compound; system; theory; remark; lattice constant (fixed at the lone layer's) [Å]; sliding barrier (out of AbC AbC stacking) [meV per unit cell]; sliding barrier per area (out of AbC AbC stacking) [meV/Å²]; sliding barrier (out of AbC BcA stacking) [meV per unit cell]; peak interlayer shear stress (out of AbC AbC stacking) [MPa]
parallel bilayer of SnS2 sliding from AbC AbC to AbC BcA stacking; stacking order: bottom → top, anions: uppercase; LDA; not checked against measurements; 3.619; 31.00; 2.733; 9.50; 565